glassy AlYZrSiOx (Al:Y:Zr:Si = 60:20:15:5) by r²SCAN (remark: a learned potential made the glass) => static dielectric constant 12.1
amorphous Si53B25Ti22 oxide by r²SCAN (remark: a learned potential made the glass) => static dielectric constant 5.51